Simulation summary

DFT (PBEsol) predicts that ordered Cd$_{0.5}$Zn$_{0.5}$S$_{0.5}$Se$_{0.5}$ (R3m) (+0.5% (0001) biaxial strain) has a strain-induced change in total energy of 0.364 meV per atom and a mean in-plane normal stress in the tension-positive convention of 0.499 GPa.

LAK predicts that Co4HfZrSi4 (Cmmm) has a DOS within ~0.2 eV of E$_F$ of 0.409 states/eV per atom.

DFT (PBEsol) gives TaMn2B6 (P6/mmm) a ΔH$_f$ of -0.5 eV/atom.

DFT (PBEsol) predicts that W3Mo5 (C2) (-2.4% biaxial strain in the (001) plane) has a DOS within ~0.2 eV of E$_F$ of 0.555 states/eV per atom and a mean in-plane normal stress in the tension-positive convention of -13.01 GPa.